{"formula": "Sn3CuZn3SiP8", "sg": "C2", "xc": "r2SCAN meta-GGA", "volume [Å3/atom]": 21.2}
{"formula": "Cr2W", "case": "thin film exposing the (001) face, around 13 Å in thickness", "xc": "DFT (PBEsol)", "electronic DOS in a window of about ±0.2 eV centered on the Fermi energy [states/eV per atom]": 0.814, "spin polarisation in the vicinity of the Fermi level [%]": 9.07, "maximum spin magnetic moment on a single atom [μB]": 1.920}
{"formula": "NaZr2AsTe2", "sg": "R-3m", "case": "(11-20) surface, 7.9 Å film", "xc": "rMS-RPBEl", "remark": "doubtful: it includes the strain energy of another functional's geometry", "surface energy γ [J m-2]": 0.65}
{"formula": "SnHgCu2Se3Te", "sg": "Cm", "case": "neutral Hg antisite on the Sn site, calculated in a cell of 32 atoms", "xc": "optPBE-vdW", "electronic DOS in a window of about ±0.4 eV centered on the Fermi energy [states/eV per atom]": 0.361}
{"formula": "HfCa2O4(100) surface", "sg": "Pbam", "case": "t_film = 11.4 Å", "xc": "HISS", "calculated minimum vertical band gap [eV]": 4.382}
{"formula": "Al3Au2PtZr2Hf", "sg": "Amm2", "case": "substitutional Ag impurity at the Au site, Ag doping level: 25%", "xc": "r2SCAN meta-GGA", "lattice parameter a [Å]": 4.111, "b-axis length [Å]": 11.67, "length of lattice vector c [Å]": 6.800, "average nearest-neighbor distance at the 9-coordinate dopant site [Å]": 2.810, "change in average atomic volume [%]": 0.119}
{"formula": "SiS", "case": "2D form", "xc": "SOGGA", "EA [eV]": 4.71}
{"formula": "Mn2GeI6", "sg": "P-31m", "case": "neutral Mn vacancy, 27-atom cell, from the pure elements", "xc": "HSE06 hybrid DFT", "remark": "not the ground state; doubtful: it includes the strain energy of another functional's geometry", "energy of formation [eV]": 3.72}
{"formula": "Al2Fe2La2C", "sg": "C2/m", "xc": "HSE06 hybrid DFT", "remark": "doubtful: it includes the strain energy of another functional's geometry", "formation energy [eV atom⁻¹]": 0.06}
{"formula": "ZnNi6Ta", "sg": "P-6m2", "case": "substitutional Al impurity at the Zn site, 1 out of 6", "xc": "DFT (PBEsol)", "substitutional energy [eV]": -1.30}
{"formula": "NiCo5Mn6", "sg": "Immm", "xc": "DFT-LDA", "calculated band-gap energy [eV]": 0.00}
{"formula": "Cr5Te6Se2", "sg": "C2/m", "case": "substitutional vanadium impurity at the Cr site (next to 1 Cr, 1 Se and 5 Te), 1 out of 10", "xc": "PBEsol+DMFT", "long-time d-shell moment in the paramagnet (maximum over sites) [μB]": 3.452, "maximum instantaneous local moment of a d shell [μB]": 3.665}
{"formula": "Pd2TiSc", "sg": "P4/mmm", "xc": "PET-OMat-S (machine-learned potential)", "VRH shear modulus G [GPa]": 30.93, "polycrystalline Young's modulus (Hill) [GPa]": 85.50, "elastic modulus C11 [GPa]": 144.0, "elastic modulus C12 [GPa]": 110.5, "elastic modulus C13 [GPa]": 108.5, "elastic modulus C33 [GPa]": 144.6}
{"formula": "Ti2HfO", "case": "thin film exposing the (100) face, slab thickness of about 9 Å, surface indexed in the ordered cell", "xc": "DFT (PBEsol)", "electronic DOS in a window of about ±0.2 eV centered on the Fermi energy [states/eV per atom]": 0.880}
{"formula": "A15 PtNb3", "sg": "Pm-3n", "case": "substitutional Rh impurity at the Pt site, 1 out of 8", "xc": "PET-OMat-S (machine-learned potential)", "substitutional energy [eV]": 0.56}
{"formula": "Cu8Ni(001) surface", "sg": "I4/mmm", "case": "t_film = 7.1 Å", "xc": "r2SCAN meta-GGA", "calculated band-gap energy [eV]": 0.00}
{"formula": "YSc2Al", "sg": "P4/mmm", "case": "neutral Sc-on-Al antisite, 32-atom cell, from the pure elements", "xc": "LDA+SOC", "energy of formation [eV]": 1.68}
{"formula": "AuNbTa", "sg": "Ima2", "xc": "r2SCAN meta-GGA", "crystallographic density D_x [g/cm^3]": 14.27, "average nearest-neighbour interatomic distance [Å]": 2.674, "lattice parameter a [Å]": 5.176, "b-axis length [Å]": 6.508, "length of lattice vector c [Å]": 6.506, "average bond length from Nb to its 5 closest atoms [Å]": 2.788}
{"formula": "CoFe2Ge", "sg": "P4/mmm", "case": "neutral vacant Co site, 32-atom host supercell, chemical potentials taken from the elemental phases", "xc": "DFT (PBEsol)", "energy of formation [eV]": 1.16}
{"formula": "B2 AuSc(110) surface", "case": "t_film = 4.7 Å", "xc": "r2SCAN+SOC", "remark": "doubtful: it includes the strain energy of another functional's geometry", "surface energy γ [J m-2]": 1.21}
{"formula": "ordered Zn0.375Cd0.625Te", "sg": "P1", "xc": "SOGGA", "remark": "doubtful: it includes the strain energy of another functional's geometry", "formation energy [eV atom⁻¹]": -0.21}
{"formula": "PdCr2Te6", "sg": "P-31m", "case": "2D form, 2-layer stack", "xc": "r2SCAN+rVV10", "cleavage energy [J m-2]": 0.48}
{"formula": "Ca3UO6", "sg": "R-3", "case": "neutral U vacancy (site 1 of 2), 40-atom cell", "xc": "CAM-B3LYP", "calculated gap between the highest occupied and lowest unoccupied levels [eV]": 6.092, "total spin moment per cell [μB]": 6, "maximum spin magnetic moment on a single atom [μB]": 0.835}
{"formula": "La2InGe", "sg": "Amm2", "case": "(110) surface, 9.4 Å film", "xc": "HISS", "electronic DOS in a window of about ±0.2 eV centered on the Fermi energy [states/eV per atom]": 0.599}